DFT-r2SCAN gives monoclinic Al₂Te₃ (aluminum telluride) (Cc) an incompressibility of 26 GPa. DFT-r2SCAN gives rhombohedral Na₂BiNbO₆ (R3) a ΔE_f of -1.96 eV/atom. DFT-r2SCAN gives half-Heusler TaCoSn (F4̄3m) a theoretical smallest valence-to-conduction band separation at the same k-point of 1.75 eV. r²SCAN+rVV10 predicts that WSi2N4 (P63/mmc) has a ΔE_f of -1.16 eV/atom. DFT-r2SCAN predicts that HeY2Si2O7 (C2) has a theoretical E_g of 5.75 eV. In the lab, Ni2Si (Pnma) shows a formation enthalpy of -140.7 kJ/mol (298 K). DFT-r2SCAN gives Ni2Si (P-62m) a ΔE_f of -0.53 eV/atom. DFT-r2SCAN predicts that tetragonal Ca₂CuAlO₃S (P4/nmm) has a total magnetic moment per atom of 0.00 μB/atom. DFT-r2SCAN gives a (101)-oriented surface of tetragonal BeSnP₂ (I4̄2d) a γ_surf of 0.97 J/m2. DFT-r2SCAN predicts that a (0001)-oriented surface of hexagonal La₆RuGa₂ (P6̄2m) has a γ_surf of 0.82 J/m2. DFT-r2SCAN gives tetragonal LaTh₂Sc (P4/mmm) a total magnetic moment per atom of 0.00 μB/atom. DFT-r2SCAN predicts that a (0001)-oriented surface of rhombohedral Hf₄N₅ (R3̄m) has a vacuum work function of 5.32 eV. r²SCAN+rVV10 predicts that tetragonal TlSc(AsO₄)₂ (I4̄m2) has a volume of 12.2 Å³ per atom. the study of a defect (r²SCAN+rVV10, against HSE06's band edges) gives P on S's site in LiZn2AlS4 (Pc) a mid-gap defect formation energy in the most favourable chemical-potential limit of 1.04 eV. DFT-r2SCAN gives orthorhombic ThRu₂Be₂ (Fddd) a total magnetic moment per atom of 0.00 μB/atom. r²SCAN+U gives Rb6MnW2O12 (C2/m) (remark: the magnetic order is undecided) a total magnetic moment per atom of 0.00 μB/atom. DFT-r2SCAN predicts that monoclinic Y₄Hf₅N₁₀ (C2/m) has a volume of 13.6 Å³ per atom. r²SCAN+D3 gives a (010)-oriented surface of monoclinic Li₂ZrSnS₄ (P2/c) an ionization potential (IP) of 5.01 eV. DD-RSH-CAM with spin-orbit coupling gives orthorhombic SrGa₄Se₇ (Pmn2₁) a theoretical energy by which the lowest direct gap exceeds the band gap with the DD-RSH-CAM functional of 0.00 eV. r²SCAN+rVV10 gives CsCa4Hg2TlC16 (P-3m1) an incompressibility of 86 GPa. DFT-r2SCAN predicts that a (101)-oriented surface of tetragonal LiMg₄RhF₁₂ (I4₁md) (remark: may be polar) has a γ_surf of 0.84 J/m2. DFT-r2SCAN predicts that interstitial H in trigonal La₃SmNi₄ (P3m1) (remark: 4f moments left out) has a H binding energy (one added atom) of 0.98 eV, a relaxation volume of one H interstitial of -0.1 Å³ and a difference in total cell magnetic moment (with minus without one interstitial H atom) of 0.05 μ_B. DFT-r2SCAN predicts that monoclinic MnN (manganese mononitride) (Cm) has a ΔE_f of -0.57 eV/atom. DFT-r2SCAN gives a (112̄4)-oriented surface of trigonal BiZnAsO₆ (P3̄1c) a γ_surf of 0.62 J/m2. r²SCAN+U predicts that tetragonal Rb₂CoAs₂O₇ (P4̄2₁m) has an incompressibility of 46 GPa.